With the RPA on a second structure type (on r2SCAN's orbitals), we obtain for HgAuTe2 (P21/c) a RPA relative energy of the chalcopyrite phase of 83 meV/atom and an absolute RPA energy difference relative to the chalcopyrite structure of 83 meV/atom.
Calculations on MgCrN2 (R-3m) (type: chalcopyrite) with the RPA on a second structure type (on r2SCAN's orbitals) yield a RPA relative energy of the chalcopyrite phase of 121 meV/atom and an absolute RPA energy difference relative to the chalcopyrite structure of 121 meV/atom.
Calculations on rhombohedral HgGeTe2 (No. 166) (type: chalcopyrite) with the RPA on a second structure type (on r2SCAN's orbitals) yield a RPA relative energy of the chalcopyrite phase of 155 meV/atom and an absolute RPA energy difference relative to the chalcopyrite structure of 155 meV/atom.